First-principles data

Task: estimate the r²SCAN result for Sc2O2Se in Immm.
Answer: average electron effective mass 1.55 m₀

Task: estimate the GGA-PBEsol result for Zr3TaC4 in No. 221.
Answer: heat of formation -0.9 eV atom⁻¹

Q: What does r2SCAN+SOC give for V2RuPt3Si4 in P-4m2 (at 15 GPa)?
A: The average DOS within approximately ±0.2 eV of the Fermi level is 0.431 states/eV per atom, the maximum spin magnetic moment on a single atom is 1.621 Bohr magnetons and the maximum magnitude of the site-projected orbital moment is 0.008 Bohr magnetons.

Task: estimate the WC result for CaIn2As in No. 123.
Answer: heat of formation -0.5 eV atom⁻¹

Task: estimate the HSE result for SrB2PtO6 in No. 148 (-3.6% biaxial strain in the (0001) plane, other dimensions held).
Answer: mean nearest-neighbor separation 1.526 Å, minimum first-shell coordination distance d_min of Pt 1.966 Å and d_max from Pt to its first coordination shell 1.966 Å

Task: estimate the HSE result for HgS in P63/mmc (remark: doubtful: it includes the strain energy of another functional's geometry).
Answer: heat of formation -0.2 eV atom⁻¹
Measurements on HgS (phase not stated) find a formation enthalpy of -58.2 kJ/mol, or -0.302 eV/atom (298 K).

Task: estimate the GGA-PBEsol result for Fe2Ni5Pd5 in Pmmm (Pmmm order with 67% unlike pairs).
Answer: mean atomic volume 12 Å^3/atom

Q: What does PET-MAD-S 1.6 (machine-learned potential) give for Pt3MoSe6Te2 in No. 25 (remark: doubtful: it includes the strain energy of another functional's geometry)?
A: The heat of formation is -0.1 eV atom⁻¹.

Task: estimate the GGA-PBEsol result for ZrRhAgSn in No. 216.
Answer: average DOS within approximately ±0.2 eV of the Fermi level 0.288 states/eV per atom, avg. Fermi velocity vF 2.762 10⁵ m/s, single-crystal elastic constant C11 149.3 GPa, single-crystal elastic constant C12 159.3 GPa and single-crystal elastic constant C44 59.08 GPa

Q: What does PET-MAD-S 1.6 (machine-learned potential) give for La3Cu in No. 62 (+1.5% biaxial strain in the (001) plane)?
A: The mean atomic volume is 31 Å^3/atom.

Task: estimate the GGA-PBEsol result for Ba8Cd3Cu3Zn2 in P1.
Answer: mean atomic volume 34 Å^3/atom

Q: What does GGA-PBEsol give for TiRuIr2Si5 in No. 156 (on the lattice of TiRuNi2Si5)?
A: The average DOS within approximately ±0.2 eV of the Fermi level is 0.502 states/eV per atom.

Q: What does HSE06+D3 give for CaAu2GeS2Se2 in No. 5 (-2.4% biaxial strain in the (100) plane)?
A: The d_max from Au to its first coordination shell is 2.425 Å and the (100) out-of-plane strain is 3.432 %.

Task: estimate the r²SCAN result for Au2CdGeS4 in No. 31.
Answer: median of the energy distribution of optical transitions 5.185 eV

Task: estimate the MACE-MPA-0 (machine-learned potential) result for Y2Cu3RhB4C2 in No. 21 (remark: without LO-TO splitting).
Answer: highest Γ-point phonon frequency 1261 cm-1

Q: What does GGA-PBEsol give for HfMn3Zn8 in No. 156?
A: The magnetization M is 0.7 μB per atom.

Q: What does MACE-MPA-0 (machine-learned potential) give for W3Mo2Ru3 in No. 6 (at 5 GPa)?
A: The mean atomic volume is 15 Å^3/atom.

Task: estimate the SevenNet-0 (machine-learned potential) result for Ti2Ta2Nb2C3 in C2/m (+1.5% biaxial strain in the (001) plane).
Answer: strain-induced change in total energy 6.321 meV atom⁻¹ and ⟨σ∥⟩ (tension positive) 4.795 GPa

Task: estimate the r²SCAN result for Mn2AlB2 MAB phase (+1% uniaxial strain along [001]).
Answer: magnetization M 0.2 μB per atom

Task: estimate the LDA result for Mg3TiRh4 in No. 123 (+3.6% uniaxial strain along [001]).
Answer: calculated band-gap energy 0.0 eV

Q: What does DD-r2SCANH give for CdI3 in C2 (+1.6% biaxial strain in the (100) plane)?
A: The absorption edge at α = 10 μm⁻¹ is 3.823 eV, the 589 nm reflectivity is 12.81 %, the RI at 589 nm is 2.115, the optical constant k at λ = 589 nm is 0.000, the RI at 193 nm is 1.802 and the optical constant k at λ = 193 nm is 0.853.

Task: estimate the GGA-PBEsol result for RuCu3Al8 in No. 21 (+2.4% biaxial strain in the (010) plane).
Answer: mean atomic volume 15 Å^3/atom

Task: estimate the LDA result for CaLaGaPb in No. 38 (remark: doubtful: it includes the strain energy of another functional's geometry).
Answer: heat of formation -0.6 eV atom⁻¹

Q: What does vdW-DF3-opt1 give for Sr2PdAg in No. 123?
A: The calculated band-gap energy is 0.0 eV.